Crystal  Case  Method  Remark  Result
clean wurtzite ZnO(10-10)  ordered monolayer of the carboxylic acid C7H6O2 (R-COOH → RCOO* + H*, R = phenyl, H* on a surface anion), Γ = 2.39 molecules nm⁻², 2/cell  BEEF-vdW on rev-vdW-DF2 geometries  not checked against measurements  reaction energy per molecule relative to the uncoated surface and gas-phase molecules (negative = favorable) -2.35 eV
unfunctionalized Cu2O(111)  ordered monolayer of the carboxylic acid C12H25NO2 (R-COOH → RCOO* + H*, R = 11-aminoundecyl, H* on a surface anion), Γ = 4.84 molecules nm⁻², 3/cell  rev-vdW-DF2  not checked against measurements; a non-stoichiometric surface may be more stable; not every molecule is bonded to the surface; protons moved, so the layer isn't quite the equation's product; includes a rearrangement of the surface  reaction energy per molecule relative to the uncoated surface and gas-phase molecules (negative = favorable) -2.23 eV; areal reaction energy ΔE/A (uncoated surface and gas as reference, ΔE < 0 favorable) -10.8 eV/nm²
unfunctionalized RuAl(110)  ordered monolayer of the phosphonic acid C6H6F9O3P (R-PO(OH)2 → RPO3H* + ½ H2, R = 1H,1H,2H,2H-perfluorohexyl), Γ = 2.66 molecules nm⁻², 1/cell  rev-vdW-DF2  not checked against measurements; r2SCAN+rVV10's magnetism here may be an artefact  reaction energy per molecule relative to the uncoated surface and gas-phase molecules (negative = favorable) -2.21 eV; areal reaction energy ΔE/A (uncoated surface and gas as reference, ΔE < 0 favorable) -5.9 eV/nm²; work function Φ of the uncoated substrate 4.95 eV
pristine (111) facet of Al  ordered monolayer of the phosphonic acid C12H27O3P (R-PO(OH)2 → RPO3H* + ½ H2, R = dodecyl), Γ = 3.63 molecules nm⁻², 1/cell  r²SCAN+rVV10 on rev-vdW-DF2 geometries  not checked against measurements; a thicker slab binds a little more weakly  reaction energy per molecule relative to the uncoated surface and gas-phase molecules (negative = favorable) -3.44 eV
clean rutile TiO2(110)  ordered monolayer of the carboxylic acid C12H24O2 (R-COOH → RCOO* + H*, R = undecyl, H* on a surface anion), Γ = 2.61 molecules nm⁻², 1/cell  optB88-vdW on rev-vdW-DF2 geometries  not checked against measurements; sensitive to the slab's thickness  reaction energy per molecule relative to the uncoated surface and gas-phase molecules (negative = favorable) -2.96 eV
pristine (111) facet of Rh  ordered monolayer of the phosphonic acid C4H11O3P (R-PO(OH)2 → RPO3* + H2, R = butyl), Γ = 4.02 molecules nm⁻², 1/cell  r²SCAN+rVV10 on rev-vdW-DF2 geometries  not checked against measurements  reaction energy per molecule relative to the uncoated surface and gas-phase molecules (negative = favorable) -1.32 eV; work function Φ of the uncoated substrate 5.25 eV
bare tetragonal SrTiO3(001), SrO-ended  ordered monolayer of the phosphonic acid C4H11O3P (R-PO(OH)2 → RPO3H* + H*, R = butyl, H* on a surface anion), Γ = 4.95 molecules nm⁻², 3/cell  r²SCAN+rVV10 on rev-vdW-DF2 geometries  not checked against measurements  reaction energy per molecule relative to the uncoated surface and gas-phase molecules (negative = favorable) -3.17 eV
bare CoSi2(111), ending in a Si-Co-Si trilayer  ordered monolayer of the carboxylic acid C11H5F17O2 (R-COOH → RCOO* + ½ H2, R = 1H,1H,2H,2H-perfluorodecyl), Γ = 2.34 molecules nm⁻², 2/cell  optB88-vdW on rev-vdW-DF2 geometries  not checked against measurements  reaction energy per molecule relative to the uncoated surface and gas-phase molecules (negative = favorable) -2.03 eV